Random vacancies on the Cu sublattice of copper dialuminide (I4/mcm, no. 140) (6.2 per 100 lattice sites, or 19% of the Cu sites) was studied in PBEsol, where its typical Cu–Cu NN distance equals 2.42 Å, its typical interatomic distance from copper to the closest aluminum atom equals 2.52 Å and its typical Al–Al NN distance equals 2.71 Å.